Relaxed structures from a DFT study of an N vacancy near the interface of Si3N4 on the polar faces of Al0.25Ga0.75N

They can include metastable forms and reference structures, such as a clean host or a free molecule. Learned potentials proposed many of the starting structures, and made any amorphous part.

A periodic cell (Al20Ga55H21N145Si50, net moment 1 μB), relaxed in HSE06:
291
Lattice="11.4786 0 0 -0.4415 11.4701 0 -0.3003 -0.2072 23.7841" pbc="T T T"
H 7.327 10.324 0.022
N 10.194 1.192 0.48
N 0.032 6.625 0.534
N 9.168 4.401 0.676
N 6.987 1.972 0.8
N 3.824 2.707 0.831
N 0.745 3.515 0.836
N 6.08 5.019 0.762
N 10.556 9.673 0.837
N 4.299 11.07 0.768
N 8.297 7.364 0.917
N 5.233 8.036 0.911
N 2.111 8.895 0.858
N 1.627 0.405 0.971
N 3.088 5.801 0.966
N 7.473 10.418 1.014
Ga 8.74 2.487 1.244
Ga 10.132 7.85 1.335
Al 9.253 10.96 1.34
Ga 6.533 0.266 1.422
Ga 3.356 0.885 1.437
Al 0.399 1.672 1.362
Ga 5.681 3.182 1.394
Ga 10.946 4.865 1.394
Ga 7.825 5.562 1.435
Ga 1.776 7.044 1.38
Al 0.825 10.18 1.444
Ga 2.571 4.087 1.459
Al 4.754 6.262 1.452
Ga 6.978 8.627 1.536
Ga 3.891 9.325 1.496
N 0.35 1.748 3.279
N 8.789 2.496 3.255
N 10.956 4.837 3.308
N 10.088 7.824 3.294
N 9.231 10.913 3.261
N 6.522 0.193 3.371
N 3.485 0.943 3.385
N 5.652 3.307 3.353
N 2.566 4.045 3.406
N 7.814 5.526 3.357
N 4.816 6.32 3.372
N 1.718 7.105 3.378
N 6.936 8.607 3.444
N 3.886 9.315 3.421
N 0.838 10.062 3.354
Ga 1.677 0.436 3.924
Ga 6.992 2.001 3.927
Ga 9.196 4.27 3.946
Al 3.029 5.822 3.92
Ga 10.095 1.224 3.954
Ga 3.894 2.744 3.988
Ga 0.794 3.512 3.969
Al 6.075 5.042 3.966
Ga -0.051 6.599 3.999
Ga 8.313 7.324 3.957
Al 5.205 8.071 4.01
Al 2.13 8.847 4.005
Ga 10.533 9.607 3.978
Ga 7.449 10.423 3.974
Ga 4.339 11.135 4.038
N 6.083 5.023 5.849
N 2.984 5.839 5.848
N 1.684 0.444 5.897
N 10.099 1.195 5.908
N 6.985 1.945 5.9
N 3.883 2.74 5.929
N 0.766 3.534 5.926
N 9.246 4.279 5.896
N -0.046 6.544 5.95
N 8.287 7.325 5.88
N 5.179 8.121 5.889
N 2.159 8.848 5.904
N 7.427 10.442 5.927
N 10.518 9.566 5.957
N 4.368 11.123 5.989
Al 6.552 0.2 6.535
Ga 8.762 2.475 6.512
Ga 5.659 3.242 6.53
Ga 2.562 4.046 6.52
Al 10.973 4.791 6.527
Ga 7.85 5.523 6.478
Ga 4.762 6.311 6.508
Al 1.707 7.095 6.486
Ga 6.964 8.632 6.488
Al 3.89 9.359 6.526
Ga 3.447 0.954 6.566
Ga 0.384 1.727 6.566
Ga 10.038 7.769 6.635
Ga 0.822 10.13 6.569
Ga 9.219 10.88 6.572
N 6.56 0.204 8.44
N 10.986 4.823 8.423
N 7.805 5.51 8.412
N 1.701 7.123 8.376
N 6.978 8.614 8.434
N 3.941 9.328 8.416
N 3.446 1.015 8.527
N 0.426 1.716 8.537
N 8.769 2.484 8.453
N 5.633 3.276 8.487
N 2.611 4.019 8.481
N 4.817 6.316 8.468
N 0.899 10.239 8.528
N 9.255 10.878 8.524
Ga 8.366 7.32 8.91
Ga 9.199 4.3 9.015
Al 6.093 5.025 9.044
Ga -0.088 6.687 9.001
Al 5.241 8.084 9.021
Ga 10.103 1.224 9.119
Ga 6.988 1.994 9.09
Al 3.904 2.77 9.103
Ga 0.842 3.539 9.132
Ga 3.005 5.828 9.085
Ga 2.165 8.879 9.118
Ga 7.46 10.398 9.094
Ga 4.327 11.136 9.063
Al 1.747 0.488 9.18
Ga 10.654 9.708 9.302
N 8.396 7.402 10.84
N 9.202 4.321 10.938
N 6.139 5.016 10.935
N -0.026 6.668 10.926
N 5.231 8.092 10.906
N 3.914 2.789 11.003
N 2.965 5.862 11.031
N 4.28 11.058 11.005
N 1.715 0.484 11.105
N 10.078 1.314 11.057
N 7.045 1.989 11.06
N 0.825 3.518 11.125
N 2.189 8.83 11.084
N 7.455 10.421 11.055
N 10.591 9.83 11.323
Ga 10.97 4.886 11.507
Ga 7.884 5.642 11.543
Ga 4.79 6.28 11.549
Ga 7.013 8.596 11.53
Ga 6.482 0.172 11.591
Al 0.363 1.729 11.65
Al 8.793 2.591 11.571
Ga 5.684 3.246 11.628
Ga 10.12 7.952 11.591
Al 3.945 9.273 11.596
Ga 3.504 0.99 11.704
Al 1.67 7.097 11.662
Ga 2.608 4.077 11.779
Ga 9.14 11.062 11.803
Ga 0.977 10.156 11.912
H 0.242 1.531 13.227
H 3.774 1.152 13.293
N 6.104 0.027 13.423
N 8.945 2.955 13.378
N 10.805 5.21 13.437
N 5.012 6.107 13.447
N 6.987 8.27 13.42
N 8.088 5.779 13.462
N 1.389 7.174 13.536
N 9.99 7.817 13.484
N 4.066 8.692 13.547
N 5.575 3.152 13.726
N 2.95 4.288 13.656
N 9.021 0.024 13.823
N 1.601 9.85 13.833
H 6.543 3.404 13.95
H -0.01 4.544 13.857
Si 9.159 4.577 13.91
H 4.273 9.623 13.939
Si 8.399 7.414 13.993
Si 5.496 7.617 14.026
Si -0.216 6.849 14.105
Si 4.551 4.659 14.211
H 0.45 2.661 14.297
Si 2.392 8.353 14.311
Si 5.595 1.359 14.439
H 9.319 11.002 14.373
Si 6.955 11.213 14.495
Si 8.836 1.746 14.571
N 0.555 3.4 15.002
N 7.253 1.408 15.149
Si 2.174 3.914 15.121
Si 0.904 10.613 15.121
N 1.525 0.815 15.383
N 10.677 10.66 15.533
N 9.209 4.334 15.579
N 3.37 2.751 15.702
N 5.69 7.665 15.739
N 8.461 7.859 15.703
N 4.657 0.479 15.766
N 10.099 1.851 15.768
N 6.589 10.189 15.785
N 4.698 4.844 15.944
N -0.389 6.796 15.859
Si 10.617 3.472 16.016
N 2.809 8.05 16.001
Si -0.099 0.818 16.137
Si 3.025 1.191 16.142
H 9.043 5.121 16.19
N 1.942 5.261 16.251
Si 7.034 8.598 16.284
Si 9.802 7.588 16.741
Si 4.375 7.936 16.738
Si 4.531 3.353 16.838
N 1.283 10.027 16.756
Si 5.266 10.874 16.772
H 6.406 2.06 16.92
Si 0.486 5.759 17.001
Si 3.436 5.403 17.052
Si -0.369 10.206 17.153
Si 2.51 9.163 17.445
N 4.242 9.581 17.372
N 11.062 4.223 17.462
N 5.684 2.366 17.577
H 6.808 6.054 17.69
N 2.59 1.367 17.787
N 10.293 8.92 17.784
N -0.149 0.321 17.86
N 9.398 6.437 17.936
N 4.054 6.711 17.946
N 6.838 0.128 18.03
N 7.077 8.775 18
N 3.493 4.015 18.058
H 2.029 0.631 18.187
N 0.598 6.753 18.436
H 8.739 2.15 18.532
Si 7.928 5.998 18.644
Si 7.362 10.367 18.727
Si 2.672 2.739 18.795
Si 10.059 3.897 18.901
Si 5.898 1.288 19.006
N 9.648 2.216 18.978
N 8.352 4.436 19.197
Si 10.564 6.519 19.223
N 2.109 8.847 19.182
Si 10.36 0.69 19.276
N 8.971 10.678 19.35
Si 10.102 9.301 19.484
Si 6.497 8.13 19.562
Si 4.269 6.285 19.667
N 4.976 -0.06 19.808
N 1.299 3.035 19.825
Si 1.598 7.269 19.785
N 10.929 4.984 19.928
N 3.813 2.298 19.977
N 5.418 4.911 20.028
N 2.559 5.866 20.122
N 7.493 6.865 20.094
N 4.891 7.931 20.116
N 6.394 2.491 20.222
N 9.89 7.778 20.167
N 6.635 9.757 20.166
Si 7.1 4.062 20.291
N 2.135 0.322 20.355
N -0.029 9.891 20.431
Si 1.715 10.065 20.419
Si 1.121 4.662 20.467
Si 4.891 3.371 20.611
Si 4.779 9.744 20.648
Si 3.768 0.735 20.651
Si 1.125 1.601 20.903
H -0.387 10.703 20.948
N 10.986 0.935 20.998
Si 8.685 7.374 21.316
H 0.142 8.22 21.348
N 0.689 7.361 21.398
N 3.136 9.89 21.514
Si 7.255 10.089 21.765
N 8.37 0.272 22.021
N 7.341 4.324 22.032
N 0.766 4.825 22.181
N 9.538 6.026 22.21
N 8.191 8.739 22.174
H 7.566 0.821 22.338
N 4.062 0.939 22.33
N 4.501 3.641 22.267
N 5.526 10.149 22.251
Si 9.808 1.248 22.379
N 1.661 2.293 22.395
N 10.103 3.028 22.384
H 5.456 6.137 22.394
Si -0.175 6.235 22.492
Si 8.951 4.401 22.687
Si 5.755 4.746 22.791
Si 4.046 10.826 22.802
Si 3.415 2.409 22.894
Si 0.362 3.345 22.896
H 1.87 8.682 23.622
H 10.212 9.457 23.599
H 7.946 7.32 23.692
H 4.96 7.88 23.676

A periodic cell (Al20Ga55H21N145Si50, charge -1), relaxed in HSE06:
291
Lattice="11.4786 0 0 -0.4415 11.4701 0 -0.3003 -0.2072 23.7841" pbc="T T T"
H 7.31 10.371 0.011
N 10.187 1.194 0.48
N 0.023 6.626 0.53
N 9.164 4.4 0.671
N 6.979 1.976 0.794
N 3.816 2.709 0.83
N 0.737 3.516 0.836
N 6.067 5.019 0.754
N 10.546 9.676 0.83
N 4.292 11.072 0.767
N 8.283 7.365 0.904
N 5.213 8.037 0.893
N 2.096 8.897 0.857
N 1.617 0.407 0.967
N 3.074 5.802 0.954
N 7.464 10.429 1.004
Ga 8.731 2.489 1.253
Ga 10.12 7.853 1.333
Al 9.245 10.962 1.345
Ga 6.525 0.273 1.433
Ga 3.345 0.886 1.442
Al 0.39 1.675 1.372
Ga 5.673 3.183 1.398
Ga 10.938 4.869 1.402
Ga 7.815 5.56 1.425
Al 4.738 6.263 1.448
Ga 1.764 7.046 1.391
Al 0.812 10.183 1.449
Ga 2.562 4.09 1.466
Ga 6.96 8.636 1.509
Ga 3.877 9.326 1.495
N 0.34 1.754 3.284
N 8.782 2.496 3.258
N 10.946 4.845 3.312
N 7.798 5.512 3.334
N 10.069 7.825 3.28
N 9.222 10.914 3.258
N 6.512 0.199 3.374
N 3.473 0.945 3.385
N 5.64 3.304 3.35
N 2.553 4.049 3.409
N 4.799 6.321 3.363
N 1.701 7.108 3.38
N 6.909 8.62 3.409
N 3.87 9.32 3.415
N 0.824 10.065 3.354
Ga 1.664 0.438 3.936
Ga 6.985 2.005 3.938
Al 3.013 5.827 3.931
Ga 8.279 7.322 3.92
Ga 10.087 1.22 3.967
Ga 3.882 2.747 3.995
Ga 0.779 3.522 3.987
Ga 9.188 4.275 3.955
Al 6.06 5.042 3.963
Ga -0.074 6.612 4.024
Al 5.19 8.074 4.003
Al 2.115 8.85 4.011
Ga 10.519 9.6 3.994
Ga 7.44 10.422 3.975
Ga 4.329 11.137 4.043
N 6.059 5.014 5.84
N 8.208 7.307 5.805
N 1.675 0.452 5.899
N 10.095 1.19 5.917
N 6.983 1.949 5.905
N 3.872 2.742 5.932
N 0.75 3.552 5.941
N 9.244 4.284 5.9
N 2.967 5.845 5.85
N 5.154 8.124 5.876
N 2.151 8.856 5.903
N 7.422 10.441 5.921
N -0.075 6.576 5.965
N 10.505 9.552 5.957
N 4.364 11.128 5.99
Al 6.555 0.2 6.539
Ga 8.767 2.48 6.525
Ga 5.651 3.241 6.536
Ga 2.552 4.054 6.532
Ga 7.829 5.522 6.471
Ga 4.75 6.314 6.51
Al 1.688 7.105 6.505
Ga 6.942 8.627 6.48
Al 3.881 9.363 6.53
Ga 3.439 0.956 6.575
Ga 0.378 1.737 6.578
Al 10.966 4.833 6.564
Ga 0.809 10.13 6.578
Ga 9.223 10.862 6.59
Ga 9.923 7.756 6.683
N 6.583 0.207 8.441
N 7.792 5.482 8.401
N 1.761 7.134 8.385
N 6.945 8.621 8.422
N 3.959 9.341 8.417
N 3.464 1.026 8.533
N 0.436 1.738 8.545
N 8.797 2.476 8.463
N 5.638 3.27 8.491
N 2.617 4.023 8.49
N 10.996 4.911 8.454
N 4.828 6.313 8.467
N 0.95 10.274 8.52
N 9.302 10.817 8.539
Ga 8.403 7.333 8.8
Ga 9.223 4.32 9.01
Al 6.102 5.023 9.04
Al 5.245 8.084 9.02
Ga 10.126 1.183 9.119
Ga 7.009 1.996 9.088
Al 3.91 2.776 9.107
Ga 0.829 3.583 9.131
Ga 3.017 5.835 9.09
Ga -0.057 6.911 9.09
Ga 2.19 8.897 9.117
Ga 7.485 10.378 9.083
Ga 4.346 11.143 9.06
Al 1.759 0.504 9.182
Ga 10.751 9.55 9.292
N 8.43 7.404 10.788
N 9.221 4.315 10.94
N 6.158 5.016 10.934
N 5.246 8.089 10.909
N 3.931 2.791 11.01
N 2.99 5.859 11.042
N 0.019 6.644 11.003
N 7.474 10.414 11.05
N 4.299 11.059 11.005
N 1.739 0.489 11.116
N 10.096 1.308 11.058
N 7.061 1.985 11.062
N 0.842 3.513 11.129
N 2.21 8.83 11.096
N 10.619 9.826 11.35
Ga 10.99 4.88 11.51
Ga 7.914 5.653 11.51
Ga 4.812 6.277 11.547
Ga 7.045 8.58 11.504
Ga 6.506 0.163 11.585
Al 0.379 1.728 11.648
Al 8.811 2.587 11.564
Ga 5.705 3.249 11.623
Ga 10.147 7.946 11.588
Al 3.964 9.273 11.596
Ga 3.527 0.991 11.697
Al 1.7 7.091 11.69
Ga 2.618 4.077 11.776
Ga 9.172 11.045 11.78
Ga 0.988 10.154 11.911
H 0.255 1.543 13.23
H 3.841 1.165 13.303
N 6.111 0.008 13.417
N 8.953 2.949 13.376
N 8.101 5.777 13.445
N 7.002 8.264 13.411
N 10.813 5.2 13.451
N 5.022 6.104 13.451
N 10.002 7.811 13.492
N 1.411 7.17 13.564
N 4.081 8.689 13.555
N 5.582 3.153 13.726
N 2.956 4.284 13.661
N 9.022 0.024 13.827
N 1.624 9.852 13.846
H -0.004 4.533 13.869
Si 9.166 4.573 13.901
H 4.293 9.622 13.939
H 6.549 3.399 13.957
Si 8.411 7.409 13.985
Si 5.511 7.615 14.02
Si -0.204 6.842 14.104
Si 4.559 4.656 14.208
H 0.454 2.657 14.301
Si 2.407 8.355 14.32
Si 5.58 1.347 14.414
H 9.32 10.998 14.367
Si 6.959 11.211 14.492
Si 8.833 1.739 14.566
N 0.561 3.388 15.015
N 7.245 1.405 15.14
Si 2.179 3.909 15.123
Si 0.914 10.608 15.126
N 1.529 0.811 15.387
N 10.686 10.654 15.538
N 9.205 4.329 15.575
N 3.373 2.745 15.707
N 5.699 7.662 15.739
N 8.466 7.853 15.703
N 4.657 0.469 15.764
N 10.096 1.846 15.771
N 6.596 10.187 15.787
N 4.704 4.839 15.945
N -0.382 6.792 15.864
Si 10.614 3.468 16.014
N 2.819 8.047 16.014
Si -0.098 0.815 16.134
Si 3.03 1.185 16.143
H 9.044 5.12 16.181
N 1.947 5.255 16.258
Si 7.042 8.595 16.281
Si 9.808 7.584 16.738
Si 4.387 7.933 16.741
Si 4.535 3.348 16.837
N 1.292 10.028 16.766
Si 5.271 10.872 16.768
H 6.4 2.046 16.909
Si 0.489 5.754 17.001
Si 3.443 5.399 17.052
Si -0.361 10.205 17.156
Si 2.52 9.16 17.448
N 4.253 9.578 17.381
N 11.059 4.22 17.462
N 5.687 2.359 17.574
H 6.81 6.053 17.688
N 2.593 1.362 17.789
N 10.3 8.917 17.785
N -0.147 0.32 17.863
N 9.401 6.437 17.938
N 4.064 6.705 17.949
N 6.843 0.126 18.03
N 7.083 8.771 18
N 3.499 4.011 18.059
H 2.025 0.629 18.185
N 0.602 6.747 18.44
H 8.749 2.143 18.511
Si 7.931 5.997 18.641
Si 7.365 10.364 18.726
Si 2.674 2.736 18.793
Si 10.058 3.894 18.899
Si 5.902 1.284 19.003
N 9.646 2.212 18.979
N 8.352 4.434 19.194
Si 10.566 6.515 19.223
N 2.114 8.842 19.186
Si 10.361 0.687 19.276
N 8.973 10.674 19.351
Si 10.105 9.297 19.483
Si 6.498 8.128 19.562
Si 4.272 6.281 19.668
N 4.978 -0.061 19.808
N 1.3 3.032 19.823
Si 1.6 7.265 19.788
N 10.928 4.98 19.928
N 3.812 2.296 19.977
N 5.42 4.907 20.027
N 2.561 5.863 20.125
N 7.494 6.862 20.092
N 4.893 7.928 20.119
N 6.393 2.488 20.22
N 9.893 7.775 20.167
N 6.635 9.756 20.165
Si 7.1 4.06 20.29
N 2.135 0.319 20.357
N -0.027 9.889 20.432
Si 1.718 10.063 20.419
Si 1.119 4.658 20.468
Si 4.891 3.368 20.61
Si 4.781 9.744 20.648
Si 3.769 0.734 20.651
Si 1.123 1.599 20.903
H -0.384 10.701 20.948
N 10.985 0.933 20.998
Si 8.687 7.37 21.314
N 0.69 7.358 21.4
H 0.144 8.217 21.35
N 3.138 9.89 21.514
Si 7.256 10.086 21.764
N 8.37 0.27 22.019
N 7.339 4.322 22.029
N 0.763 4.822 22.18
N 9.537 6.022 22.205
N 8.193 8.737 22.167
N 5.526 10.15 22.249
H 7.566 0.815 22.346
N 4.062 0.94 22.328
N 4.497 3.64 22.263
Si 9.806 1.247 22.385
N 1.659 2.293 22.393
N 10.101 3.026 22.38
H 5.456 6.134 22.385
Si -0.177 6.233 22.495
Si 8.949 4.397 22.686
Si 5.75 4.745 22.788
Si 4.046 10.827 22.804
Si 3.411 2.409 22.895
Si 0.358 3.343 22.898
H 1.853 8.68 23.621
H 10.203 9.462 23.593
H 7.939 7.316 23.678
H 4.926 7.876 23.658

A periodic cell (Al20Ga55H21N145Si50, net moment 1 μB), relaxed in HSE06:
291
Lattice="11.4786 0 0 -0.4415 11.4701 0 -0.3003 -0.2072 23.7841" pbc="T T T"
H 7.325 10.322 0.022
N 10.193 1.192 0.48
N 0.031 6.624 0.533
N 9.168 4.4 0.676
N 6.986 1.971 0.801
N 3.824 2.707 0.831
N 0.745 3.514 0.836
N 6.08 5.018 0.762
N 10.556 9.672 0.836
N 4.299 11.069 0.768
N 8.296 7.364 0.917
N 5.233 8.036 0.911
N 2.11 8.894 0.857
N 1.627 0.403 0.97
N 3.088 5.8 0.965
N 7.473 10.417 1.014
Ga 8.739 2.486 1.244
Ga 10.131 7.849 1.334
Al 9.253 10.959 1.34
Ga 6.533 0.265 1.423
Ga 3.356 0.884 1.437
Al 0.399 1.671 1.362
Ga 5.68 3.181 1.394
Ga 10.945 4.864 1.393
Ga 7.825 5.561 1.435
Ga 1.776 7.044 1.38
Al 0.824 10.179 1.444
Ga 2.571 4.086 1.459
Al 4.753 6.261 1.451
Ga 6.977 8.626 1.537
Ga 3.891 9.323 1.496
N 0.349 1.747 3.279
N 8.789 2.495 3.255
N 10.955 4.836 3.308
N 10.088 7.823 3.293
N 9.231 10.912 3.26
N 6.522 0.191 3.372
N 3.484 0.942 3.385
N 5.652 3.305 3.353
N 2.566 4.045 3.406
N 7.814 5.525 3.357
N 4.815 6.319 3.372
N 1.718 7.104 3.378
N 6.935 8.605 3.444
N 3.886 9.313 3.421
N 0.838 10.061 3.354
Ga 1.676 0.435 3.924
Ga 6.991 2 3.927
Ga 9.195 4.269 3.946
Al 3.029 5.821 3.919
Ga 10.095 1.223 3.954
Ga 3.894 2.743 3.988
Ga 0.794 3.511 3.969
Al 6.074 5.041 3.966
Ga -0.05 6.598 3.998
Ga 8.313 7.323 3.957
Al 5.205 8.07 4.01
Al 2.129 8.846 4.005
Ga 10.533 9.606 3.978
Ga 7.449 10.422 3.974
Ga 4.339 11.134 4.037
N 6.083 5.022 5.849
N 2.984 5.838 5.848
N 1.683 0.443 5.897
N 10.099 1.194 5.907
N 6.984 1.944 5.9
N 3.883 2.739 5.929
N 0.766 3.532 5.925
N 9.246 4.277 5.896
N -0.046 6.542 5.948
N 8.287 7.324 5.881
N 5.179 8.12 5.889
N 2.159 8.847 5.904
N 7.426 10.441 5.927
N 10.517 9.564 5.957
N 4.368 11.122 5.989
Al 6.551 0.199 6.535
Ga 8.762 2.474 6.512
Ga 5.658 3.241 6.53
Ga 2.561 4.045 6.52
Al 10.973 4.79 6.527
Ga 7.849 5.522 6.478
Ga 4.762 6.311 6.508
Al 1.707 7.093 6.485
Ga 6.964 8.632 6.488
Al 3.89 9.358 6.526
Ga 3.446 0.953 6.566
Ga 0.383 1.725 6.566
Ga 10.039 7.767 6.634
Ga 0.821 10.128 6.569
Ga 9.219 10.879 6.572
N 6.559 0.203 8.439
N 10.986 4.82 8.422
N 7.804 5.509 8.411
N 1.7 7.123 8.375
N 6.978 8.614 8.434
N 3.94 9.327 8.415
N 3.446 1.014 8.527
N 0.426 1.715 8.537
N 8.768 2.483 8.453
N 5.633 3.275 8.487
N 2.611 4.018 8.481
N 4.816 6.315 8.468
N 0.898 10.238 8.528
N 9.254 10.88 8.523
Ga 8.365 7.319 8.912
Ga 9.199 4.299 9.015
Al 6.093 5.025 9.044
Ga -0.09 6.685 8.999
Al 5.24 8.083 9.021
Ga 10.103 1.224 9.119
Ga 6.988 1.993 9.09
Al 3.904 2.769 9.102
Ga 0.842 3.537 9.131
Ga 3.004 5.827 9.085
Ga 2.164 8.878 9.118
Ga 7.46 10.398 9.095
Ga 4.327 11.135 9.063
Al 1.746 0.487 9.179
Ga 10.652 9.708 9.303
N 8.396 7.401 10.841
N 9.202 4.321 10.938
N 6.138 5.016 10.935
N -0.027 6.668 10.924
N 5.23 8.091 10.906
N 3.914 2.788 11.002
N 2.964 5.862 11.031
N 4.28 11.058 11.004
N 1.714 0.484 11.104
N 10.077 1.315 11.057
N 7.045 1.988 11.06
N 0.825 3.518 11.124
N 2.189 8.83 11.084
N 7.454 10.421 11.056
N 10.591 9.831 11.326
Ga 10.969 4.886 11.506
Ga 7.883 5.641 11.543
Ga 4.789 6.28 11.549
Ga 7.012 8.596 11.53
Ga 6.481 0.171 11.592
Al 0.363 1.729 11.649
Al 8.792 2.591 11.571
Ga 5.683 3.245 11.628
Ga 10.12 7.952 11.591
Al 3.944 9.273 11.596
Ga 3.503 0.989 11.703
Al 1.669 7.097 11.662
Ga 2.607 4.077 11.779
Ga 9.14 11.062 11.804
Ga 0.976 10.156 11.913
H 0.245 1.532 13.227
H 3.77 1.151 13.292
N 6.103 0.028 13.423
N 8.944 2.954 13.378
N 10.805 5.209 13.436
N 5.012 6.107 13.447
N 6.987 8.269 13.421
N 8.088 5.778 13.462
N 1.388 7.174 13.536
N 9.99 7.816 13.484
N 4.066 8.691 13.546
N 5.574 3.151 13.727
N 2.95 4.288 13.656
N 9.02 0.024 13.824
N 1.602 9.85 13.833
H -0.01 4.542 13.856
Si 9.159 4.576 13.91
H 4.273 9.623 13.939
H 6.543 3.403 13.95
Si 8.399 7.414 13.993
Si 5.496 7.617 14.026
Si -0.216 6.848 14.105
Si 4.551 4.659 14.211
H 0.45 2.66 14.299
Si 2.392 8.352 14.31
Si 5.594 1.359 14.441
H 9.318 11.002 14.374
Si 6.954 11.213 14.496
Si 8.835 1.745 14.572
N 0.555 3.4 15.003
N 7.253 1.407 15.15
Si 2.174 3.913 15.121
Si 0.904 10.613 15.121
N 1.525 0.815 15.384
N 10.677 10.659 15.533
N 9.208 4.333 15.578
N 3.37 2.75 15.703
N 5.69 7.664 15.74
N 8.461 7.858 15.703
N 4.656 0.478 15.766
N 10.099 1.851 15.768
N 6.588 10.188 15.785
N 4.698 4.843 15.944
N -0.389 6.795 15.859
Si 10.617 3.472 16.016
N 2.809 8.049 16.001
Si -0.099 0.818 16.137
Si 3.025 1.19 16.143
H 9.04 5.119 16.19
N 1.942 5.26 16.251
Si 7.034 8.597 16.284
Si 9.802 7.587 16.741
Si 4.375 7.935 16.738
Si 4.531 3.352 16.839
N 1.283 10.027 16.756
Si 5.265 10.874 16.773
H 6.405 2.059 16.921
Si 0.486 5.758 17.001
Si 3.435 5.402 17.053
Si -0.369 10.206 17.152
Si 2.51 9.162 17.445
N 4.241 9.58 17.372
N 11.061 4.222 17.462
N 5.683 2.365 17.578
H 6.807 6.055 17.69
N 2.59 1.366 17.787
N 10.293 8.919 17.784
N -0.149 0.321 17.86
N 9.397 6.437 17.936
N 4.053 6.71 17.946
N 6.838 0.127 18.03
N 7.077 8.774 18
N 3.492 4.014 18.058
H 2.031 0.63 18.188
N 0.598 6.752 18.436
H 8.739 2.148 18.529
Si 7.927 5.998 18.644
Si 7.362 10.366 18.727
Si 2.671 2.739 18.796
Si 10.058 3.896 18.901
Si 5.898 1.286 19.007
N 9.647 2.215 18.978
N 8.351 4.435 19.196
Si 10.563 6.518 19.223
N 2.109 8.846 19.182
Si 10.359 0.689 19.276
N 8.971 10.676 19.35
Si 10.102 9.3 19.484
Si 6.496 8.129 19.563
Si 4.268 6.284 19.668
N 4.976 -0.06 19.808
N 1.297 3.034 19.825
Si 1.597 7.268 19.785
N 10.928 4.983 19.928
N 3.811 2.299 19.979
N 5.417 4.91 20.028
N 2.558 5.865 20.122
N 7.492 6.864 20.095
N 4.89 7.93 20.116
N 6.393 2.49 20.222
N 9.89 7.777 20.167
N 6.635 9.756 20.166
Si 7.099 4.061 20.291
N 2.135 0.321 20.355
N -0.029 9.891 20.431
Si 1.715 10.064 20.419
Si 1.12 4.661 20.467
Si 4.89 3.37 20.612
Si 4.779 9.743 20.648
Si 3.767 0.735 20.652
Si 1.124 1.6 20.903
H -0.387 10.702 20.948
N 10.985 0.934 20.998
Si 8.685 7.373 21.316
H 0.142 8.219 21.348
N 0.689 7.361 21.398
N 3.136 9.89 21.514
Si 7.255 10.088 21.766
N 8.37 0.272 22.02
N 7.341 4.324 22.032
N 0.765 4.824 22.181
N 9.537 6.026 22.21
N 8.191 8.739 22.174
H 7.565 0.821 22.337
N 4.062 0.938 22.33
N 4.501 3.641 22.267
N 5.526 10.148 22.251
Si 9.807 1.248 22.379
N 1.661 2.293 22.394
N 10.102 3.027 22.384
H 5.456 6.136 22.395
Si -0.176 6.234 22.491
Si 8.951 4.4 22.687
Si 5.755 4.746 22.791
Si 4.046 10.825 22.802
Si 3.415 2.408 22.894
Si 0.362 3.344 22.895
H 1.87 8.682 23.621
H 10.212 9.455 23.598
H 7.945 7.318 23.692
H 4.959 7.879 23.676
